Simulation summary

crystal  case  method  remark  result
Si(100)-(2×1)-H phase with all dimers doubly occupied as H–Si–Si–H  band of the bend of CH bonded to two C and Hf (the 5th highest in wavenumber of 6 such; 6 modes per cell) at the reacting site after the step Si-H* + Hf(MeCp)2Me(OMe) → Si-Hf(MeCp)2(OMe)* + CH4, in-plane cell area of 1.2 nm²  rev-vdW-DF2  the product may have lower forms  intensity-weighted mean harmonic frequency 803 1/cm
β-Si3N4(0001) with 6.0 NH2 and 6.0 NH per nm²  band of the Si-N stretch of NH2 bonded to Si (mixed with the motion of the slab's own bonds; 6 modes per cell) at the reacting site before the step N-MoF5* + N2H4 → N-MoF4(NHNH2)* + HF (earlier: MoF6 binds at N-H and loses F as HF; one surface proton had also moved), 1.5 nm² cell  rev-vdW-DF2  such values missed their lab check in r2SCAN+rVV10; less sure, as it couples to atoms that were held  intensity-weighted mean harmonic frequency 844 1/cm
alpha-cristobalite SiO2 (101) surface carrying 4.9 × 10¹⁴ single silanols/cm²  band of the rock of CH3 bonded to N (the highest in wavenumber of 3 such; 3 modes per cell) at the reacting site after the step Zr-O-H* + Hf(NMe2)4 → Zr-O-Hf(NMe2)3* + HNMe2 (earlier: ZrCl4 binds at O-H and loses Cl as HCl, then H2O replaces the grafted group's Cl with OH, releasing HCl (three times)), in-plane cell area of 1.6 nm²  r2SCAN+rVV10  such values missed their lab check in r2SCAN+rVV10; the product may have lower forms  intensity-weighted mean harmonic frequency 1281 1/cm
zinc-blende SiC  N_i defect, 3C polytype, charge 0, C2v symmetry, local vibrational mode: the highest of 4, mainly a stretch of C-N  PBEsol at r2SCAN's lattice  -  harmonic frequency ω 1306 1/cm
clean Ru(0001)  band of the Si-Cl stretch of Cl bonded to Si (mixed with the symmetric Ru-Si stretch of Si bonded to Cl and three Ru; one mode per cell) at the reacting site before the step SiH2Cl* → SiH2* + Cl* (earlier: SiH2Cl2 dissociates at its bond to Cl), in-plane cell area of 1.0 nm²  r2SCAN+rVV10  such values missed their lab check in r2SCAN+rVV10; two H had left the Si atom beforehand, which the equation doesn't show  harmonic frequency ω 625 1/cm; harmonic frequency with H replaced by D 623 1/cm
HfO2 (amorphous, surface OH: 6.7 nm⁻²)  band of the bend of OH bonded to two Hf (mixed with the symmetric Hf-O stretch of OH bonded to two Hf; the 7th highest in wavenumber of 7 such; one mode per cell) at the reacting site after the step O-HfCl3* + H2O → O-HfCl2(OH)* + HCl (earlier: HfCl4 binds at O-H and loses Cl as HCl), in-plane cell area of 1.2 nm²  PBEsol  such values missed their lab check in r2SCAN+rVV10; one small patch, and a learned potential made the glass; the product may have lower forms  harmonic frequency ω 364 1/cm